Computed values

Q: What does HSE06 hybrid DFT give for NaGaBi (space group C2/m, No. 12) ([100]–[010] shear strain: +1.2%)?
A: The computed Eg is 0.00 eV.

Q: What does r2SCAN meta-GGA give for Mo4Ir2PtAg (space group Pmm2, No. 25) (+2.25% (001) biaxial strain, out-of-plane dimension fixed)?
A: The computed Eg is 0.00 eV.

Q: What does DFT (PBEsol) give for PbCd2ZnSe4 (space group Pm)?
A: The computed Eg is 0.31 eV.

Task: estimate the r2SCAN meta-GGA result for SrCa4Ag5 (space group P4/mmm) (-0.5% biaxial strain in the (001) plane).
Answer: computed Eg 0.00 eV

Q: What does HSE06 hybrid DFT give for InGaAlP3 (space group I4mm, No. 107)?
A: The computed Eg is 0.00 eV.

Q: What does r²SCAN+rVV10 give for SnTaMoS6 (space group P3m1) (at 1.5 GPa)?
A: The computed Eg is 0.00 eV.

Task: estimate the HSE06 hybrid DFT result for Hf4Te3Se5 (space group Pm, No. 6) (same cell size and shape as Pt4Te3Se5).
Answer: computed Eg 0.00 eV

Task: estimate the HSEsol result for Zn2Si2As3Sb (space group C2, No. 5).
Answer: computed Eg 1.31 eV

Task: estimate the rev-vdW-DF2 result for SnSi2O6 (space group C222) (+1.2% biaxial strain in the (001) plane).
Answer: computed Eg 3.38 eV

Q: What does HSE06 hybrid DFT give for Tb3Ga5O12 (space group Ia-3d, No. 230)?
A: The computed Eg is 3.68 eV.

Task: estimate the DFT-LDA result for VSeTe (space group P3m1).
Answer: computed Eg 0.00 eV

Task: estimate the vdW-DF3-opt2 result for Pd2AuCuSn4 (space group P-31m).
Answer: computed Eg 0.00 eV